Calculated properties

According to r2SCAN+rVV10, Mo₂ZnS₇ (100) in P4̄2₁m, No. 113 has a surface formation energy of 0.29 J/m².
According to DFT-r2SCAN, B2 CdAu (211) (remark: perhaps lowered by a distortion) has a surface formation energy of 0.75 J/m².
At the DFT-PBE level, CdPdSb (111) in F4̄3m, No. 216 shows a surface formation energy of 0.62 J/m².
At the DFT-r2SCAN level, NiBa₂Si₃ (112̄0) in P6̄2m, No. 189 (no spin) (remark: perhaps lowered by a distortion) shows a surface formation energy of 0.81 J/m².
According to DFT-r2SCAN, the (001) surface of Th2Hf2GeSb in I4mm has a surface formation energy of 1.07 J/m².
At the DFT-r2SCAN level, Zn₂CuMg₃As₄ (001) in Pm, No. 6 shows a surface formation energy of 0.62 J/m².
At the r2SCAN+rVV10 level, BiIr₂Lu₂ (001) in I4/mmm, No. 139 shows a surface formation energy of 0.91 J/m².
According to DFT-r2SCAN, the (100) surface of AcRhSi3 in I4mm has a surface formation energy of 1.14 J/m².
At the r2SCAN+rVV10 level, the (0001) surface of LiTh4Sb2Te3 in R-3m shows a surface formation energy of 0.32 J/m².
According to r2SCAN+rVV10, LiBC (0001) in P6₃/mmc, No. 194 has a surface formation energy of 1.42 J/m².
At the r2SCAN+rVV10 level, the (11-20) surface of Cs2CaTe2 in P-3m1 shows a surface formation energy of 0.13 J/m².
According to DFT-r2SCAN, the (001) surface of CaRh2Si2 in I4/mmm (another cut) has a surface formation energy of 1.34 J/m².
At the DFT-r2SCAN level, the (0001) surface of Ba2Pt in R-3m shows a surface formation energy of 0.21 J/m².
According to DFT-r2SCAN, AuScY (010) in Pnma, No. 62 has a surface formation energy of 1.38 J/m².
At the r2SCAN+rVV10 level, ordered K₀.₅Na₀.₅N₃ (112̄) in C2/m, No. 12 shows a surface formation energy of 0.18 J/m².
According to DFT-r2SCAN, Pt₂MgSi (0001) in P6₃/mmc, No. 194 has a surface formation energy of 1.37 J/m².